First-principles data

compound & space group & method & electron effective mass [m_0] \\
\hline
AlGa₄InN₆ & P3m1 & DFT-PBE & 0.15 \\